{"formula": "cubic GaAs", "case": "As antisite on the Ga site (As_Ga), charge +1, spin 1/2, about Td symmetry, nucleus: As with 3 Ga at 2.47 to 2.48 Å and 1 As at 2.54 Å, with the most spin, mean of 4 alike", "xc": "HSE06", "remark": "the isotropic part lacks core polarization; in a test radical the isotropic part was over 25% off the all-electron value", "Fermi contact hyperfine constant of ⁷⁵As [MHz]": 151, "axial hyperfine interaction parameter b for ⁷⁵As (where A∥ = a + 2b) [MHz]": 55.6}